Calculations on Fe2CoPb (space group F-43m, #216) with LDA yield a magnetization M of 1.57 μB per atom.

Calculations on MnPd2PtO6 (space group Cmmm, #65) with AM05 yield a magnetization M of 0.44 μB per atom.

Calculations on CrCuSe4 (space group P2/m, #10) with r2SCAN yield a magnetization M of 0.00 μB per atom.

Calculations on Sr3Mn2O8 (space group R-3m, #166) with PBEsol+U yield a magnetization M of 0.31 μB per atom.

With PBEsol, we obtain for Ni7Al (space group I4/mmm, #139) (biaxial ε∥ = -0.75%, (100) plane) a magnetization M of 0.32 μB per atom.

Calculations on Gd2Si2O7 (space group C2/m, #12) (at 20 GPa) with DD-r²SCANH yield a magnetization M of 1.27 μB per atom.

Calculations on VFe2ScN (space group P4/mmm) with PBEsol yield a magnetization M of 0.00 μB per atom.

Calculations on FeNi5 (space group P4/mmm, #123) with PBEsol yield a magnetization M of 0.93 μB per atom.

With AM05+SOC, we obtain for Co2B (space group I4/mcm, #140) (biaxial ε∥ = +1.6%, (001) plane) a magnetization M of 0.65 μB per atom. Experiment gives unstrained Co2B (I4/mcm) a saturation moment per atom of 0.507 μB (printed per 3d atom).

With LDA, we obtain for CoPt2Ni (space group P2/m, #10) (biaxial ε∥ = +2.4%, (001) plane) a magnetization M of 0.77 μB per atom.

With SCAN, we obtain for In2PdNi (space group P4/mmm, #123) (keeping the Mg2PdNi lattice) a magnetization M of 0.00 μB per atom.

Calculations on CsNdS2 (space group R-3m, #166) with PBEsol+U yield a magnetization M of 0.75 μB per atom.